Computed values

Task: estimate the Boltzmann equation in the hybrid HSE06, with Pt's mass set to 118.7 result for Pt$_{2}$Ga$_{2}$O$_{7}$ in C2/m (temperature: 300, mass of: Pt, mass: 118.7).
Answer: coherence fraction κ$_{C}$/κ$_{L}$ at 300 K (HSE06 phonon BTE, one element's mass changed) 1.80 %, proportion of heat-carrying phonon scattering due to 4-phonon interactions at 300 K (Peierls-Boltzmann equation, HSE06 hybrid functional, one element assigned a different mass) 4.2 %, Λ$_{50}$% of κ$_{L}$ accumulation (300 K, BTE, HSE06, one element's mass changed) 65.2 nm, κ$_{lat}$(300 K) along the a axis from the BTE with HSE06 force constants and mass substitution on one element 8.04 W/mK, b-axis lattice thermal conductivity κ$_{lat}$ at 300 K with mass substitution on one element (HSE06, phonon BTE) 35.10 W/mK and κ$_{lat}$,c (300 K, BTE, HSE06, mass substitution on one element) 8.15 W/mK